Formula  Symmetry  Method  Cell volume per atom [Å³/atom]
TiV  Imma  HSE  15.1
PtIr2Cu3  P-6m2  MACE-MPA-0 (machine-learned potential)  13.5